Simulation summary

r2SCAN with HSE06's shift gives amorphous In64Zn36 oxide (remark: a learned potential made the glass) a refractive index at 633 nm of 2.164.